[PBEsol] AuAgCu2In in R3m: E_form = 0.1 eV atom⁻¹
[HSE06] In2Al4N3Sb3 in P3m1 (remark: doubtful: it includes the strain energy of another functional's geometry): E_form = -0.2 eV atom⁻¹